DFT-r2SCAN run on W substituting for Ru at the coincidence interface of RuAl(110) with Si-terminated 3C-SiC(111), most stable site, one solute atom per 1.64 nm², matched at 13:20 surface cells, rotated by 16.1°, SiC strained by 0.8% and -1.3% (remark: an idealized interface, with no sites tried inside the SiC; the host has moments that may be an artifact) finished: shortest W–C interatomic distance involving the solute = 2.40 Å, shortest W–Si interatomic distance involving the solute = 2.60 Å, shortest W–Al interatomic distance involving the solute = 2.64 Å, shortest W–Ru interatomic distance involving the solute = 2.66 Å, atoms-in-molecules (AIM) charge of the W solute atom = -0.47 e, on-site moment of the W solute by Hirshfeld population analysis = 0.01 μ_B